Calculated properties

- Au1 Cu1 Ni6 (P2/m, No. 10): DFT (LDA) magnetic moment per atom 0.37 μ_B/atom
- Ti4AlC2Se (P-6m2): RPA@r²SCAN heat of formation -0.93 eV atom⁻¹
- Ca1 Hf3 O9 Pb2 (Cmmm, No. 65), at a pressure of 3 GPa: GW (G0W0@PBE) computed lowest direct band-gap energy E_dir 3.804 eV
- Lu1 O6 Sb1 Sr2 (C2/m, No. 12): WC (remark: doubtful: it includes the strain energy of another functional's geometry) heat of formation -2.80 eV atom⁻¹
- Be1 Cd1 Hg1 S3 (P3m1, No. 156): DFT-PBEsol bulk modulus 66 GPa
- Cu4 Ge1 Hg2 S8 Si1 (Amm2, No. 38): DFT-PBEsol volume 19.3 Å^3/atom
- hexagonal yttrium sulfide fluoride: DFT-HSE06 computed lowest direct band-gap energy E_dir 4.406 eV
- PdPt2AsTe (P21/m): LAK electronic density of states near the Fermi level (within about 0.2 eV) 0.441 states/eV per atom
- Er1 Tl3 (Pm3̄m, No. 221): r²SCAN+rVV10 (remark: not the ground state) magnetic moment per atom 0.65 μ_B/atom
- Bi1 Br1 Cl1 O4 Sb1 Sr2 (Pm, No. 6), at a pressure of 2 GPa: HSE06+BSE binding energy Eb of the lowest-energy direct exciton 0.718 eV, energy of the lowest optically active exciton 4.060 eV, index of refraction n at a wavelength of 589 nm accounting for electron-hole attraction 2.157
- H6 Sr2 Zn1 (I4/mmm, No. 139): sX-LDA computed Eg 2.02 eV
- Co3 Ir1 Ni1 (Imm2, No. 44), (010) in-plane biaxial strain of -1%: SOGGA magnetic moment per atom 0.00 μ_B/atom